| Crystal | Symmetry | Case | Theory | Remark | Result |
|---|---|---|---|---|---|
| K$_{2}$NbO$_{6}$Ta | C2 | N dopant on an O site (N$_\text{O}$) (site 1 of 5), 1 of 18 replaced | WC | - | M$_{tot}$ per cell 1 μB; maximum local spin moment 0.681 μB |
| TiMo3CN | Imm2 | - | PET-OMAD-S (machine-learned potential) | - | lowest ω$_{opt}$(Γ) (< 0 if imaginary) 157.6 cm⁻¹ |
| rock-salt AsSn | - | neutral Sn-on-As antisite (Sn$_\text{As}$), As-rich environment, 32 atoms per supercell | PBE+D3(BJ) | - | formation energy E$_{f}$ 0.66 eV |
| NiSi2 | Fm-3m | (110) surface, 9.6 Å film | revPBE | doubtful: it includes the strain energy of another functional's geometry | E$_{surf}$ 1.08 J/m2 |